According to rev-vdW-DF2, the CH2CHC/Ir(111) adsorption system has a net Bader charge on the adsorbate of -0.39 e, a work function change on adsorption (one adsorbate per 1.03 nm²) of -0.50 eV and a highest harmonic wavenumber of the adsorbate of 3028 cm-1.
At the r²SCAN+rVV10 level, BuOH adsorbed on hydroxylated monoclinic ZrO2(-111), with 4.5 bridging OH per nm² (0.75 intact molecules per nm²) (remark: a bond of the surface opens) shows a net Bader charge on the adsorbate of -0.01 e and a vacuum level shift on adsorption of -0.31 eV.
At the rev-vdW-DF2 level, Ru(CH3C(O)CHC(CH2)O)(acac)2 adsorbed on Ru(10-11) (acac: acetylacetonate) (remark: close to its periodic image, so may depend on the cell's size) shows a net Bader charge on the adsorbate of -1.65 e, a work function change on adsorption (one adsorbate per 1.59 nm²) of -1.56 eV and a highest harmonic wavenumber of the adsorbate of 3113 cm-1.
According to r²SCAN+rVV10, SiH2(NEt2)2 adsorbed on β-Si3N4(0001) with 6.0 OH and 6.0 NH per nm² (0.67 intact molecules per nm²) (remark: the surface is metastable, as it has a lower form) has a net Bader charge on the adsorbate of 0.10 e and a vacuum level shift on adsorption of -0.84 eV.
According to r²SCAN+rVV10, Mo(CO)6 on CH3-passivated amorphous SiO2 with 4.1 Si-bound CH3 groups per square nanometre (0.69 intact molecules per nm²) (remark: one small patch, and a learned potential made the glass) has a net Bader charge on the adsorbate of -0.02 e and a vacuum level shift on adsorption of 0.18 eV.
According to rev-vdW-DF2, the Ta(HBr)NBr3 adsorbate on an ε-TaN(10-11) slab with N termination (remark: some starts fell apart, so it may be short-lived) has a net Bader charge on the adsorbate of -1.30 e, a work function change on adsorption (one adsorbate per 1.12 nm²) of -0.51 eV and a highest harmonic wavenumber of the adsorbate of 2322 cm-1.
According to rev-vdW-DF2, an adsorbed Rh atom on Si-covered Rh(211) (Si coverage 23.4 nm⁻²) (1.07 nm² of surface per periodic cell) (remark: the surface itself rearranges; the layer rearranges into a lower form than its reference; an adsorbed state may be short-lived; the layer has a lower arrangement that the search missed) has a net Bader charge on the adsorbate of -0.95 e, a work function change on adsorption of -0.05 eV and a highest harmonic wavenumber of the adsorbate of 183 cm-1.
At the r²SCAN+rVV10 level, PH3 on hydroxylated bixbyite Y2O3(111) with 3.1 bridging OH per nm² (0.52 intact molecules per nm²) shows a net Bader charge on the adsorbate of 0.00 e and a vacuum level shift on adsorption of -0.13 eV.
At the rev-vdW-DF2 level, MoO2I adsorbed on Mo(110) precovered with 10.7 O per nm² (1.12 nm² cell) (remark: the layer rearranges into a higher form than its reference, and a lower one may exist; the layer has a lower arrangement that the search missed) shows a net Bader charge on the adsorbate of -1.30 e, a work function change on adsorption of -0.39 eV and a highest harmonic wavenumber of the adsorbate of 550 cm-1.
At the rev-vdW-DF2 level, CH2CCH adsorbed on the Si-terminated (10-11) surface of hexagonal MoSi2 shows a net Bader charge on the adsorbate of -1.70 e, a work function change on adsorption (one adsorbate per 1.07 nm²) of -0.32 eV and a highest harmonic wavenumber of the adsorbate of 3107 cm-1.
At the rev-vdW-DF2 level, SiFCH3 adsorbed on Ni/Si-terminated NiSi(010) (axes b < a < c) shows a net Bader charge on the adsorbate of 0.08 e, a work function change on adsorption (one adsorbate per 1.16 nm²) of -0.12 eV and a highest harmonic wavenumber of the adsorbate of 3018 cm-1.
According to r²SCAN+rVV10, RuO4 adsorption on Si(100)-2×1 with a single Cl on each atom of every dimer (0.85 intact molecules per nm²) (remark: at best metastable, as a reacted form is lower in r2SCAN+rVV10; a bond of the surface opens; some Bader basins are ill defined) has a net Bader charge on the adsorbate of -1.66 e.
According to rev-vdW-DF2, the CH2C(CH2)O/Cu(111) adsorption system has a net Bader charge on the adsorbate of -0.74 e, a work function change on adsorption (one adsorbate per 0.9 nm²) of -0.38 eV and a highest harmonic wavenumber of the adsorbate of 3103 cm-1.